Compound	System	Method	Remark	Formation energy (charge +1) [eV]
interstitial Ga near the interface of amorphous SiO2 on amorphous InGaZnO4 (model 2)	0.9 Å into the amorphous InGaZnO4 from interface 2, bonded to 5 O at charge +3, bonded to 3 O + 1 Si at charge +1, Fermi level at the VBM of amorphous InGaZnO4, against α-Ga	HISS	one site in one model; includes a wider rearrangement of the stack; a hybrid's energy for a metal is a doubtful reference; not checked against measurements	-2.46